Ti₂HfN₄ in Pnma / r2SCAN meta-GGA / volume 10.4 Å³ per atom
TaTi₂C₂ in R-3m / r2SCAN meta-GGA / volume 12.3 Å³ per atom
hafnium tritelluride in P2₁/m / rev-vdW-DF2 / volume 28.8 Å³ per atom
CrGa4Ge in C2/m / r2SCAN meta-GGA / volume 18.4 Å³ per atom